Task: estimate the HSEsol result for P substituting for S (site 1 of 4) in HfSnS4 (P3m1) (1 in 16).
Answer: calculated widest DOS gap near the Fermi level EF 1.189 eV and calculated occupied-unoccupied gap 0.000 eV

Task: estimate the PBE result for a selenium-on-nitrogen substitution (SeN) (next to 3 In and 3 Sc) in Sc₄In₃N₇ (#2) (sublattice concentration 1/14).
Answer: calculated widest DOS gap near the Fermi level EF 1.317 eV and calculated occupied-unoccupied gap 0.000 eV